Computed values

With r2SCAN, we obtain for K2PtCl6-type Rb₂ZrCl₆ a theoretical density of 2.96 g/cm³ and an E_coh of 3.95 eV per atom. When it is measured, the density is 2.94 g/cm³ (298 K).

With r2SCAN+U, we obtain for Ac₂NiMnO₆ (P-3m1) a calculated band gap of 1.84 eV.

With PBEsol, at 300 K with vibrations, we obtain for Pd₄Sn₇Bi (P-43m) a finite-temperature volume V at 300 K (DFT-PBEsol, vibrations included) of 23.06 A^3/atom.

With r2SCAN, we obtain for RbAuTe (Pmma) an enthalpy of formation of -0.79 eV per atom.